Calculated properties

| Formula | Symmetry | Case | Theory | Remark | V_I hopping barrier E$_{mig}$ for the easiest percolating pathway at the HSE06 level [eV] |
|---|---|---|---|---|---|
| SnV$_{2}$I$_{6}$ | No. 160 | ion: I, by: vacancy, directions: 1 | a search for hops corrected in HSE06 (with a learned potential, which alone relaxed some or all structures) | here with no correction for the supercell's size | 1.56 |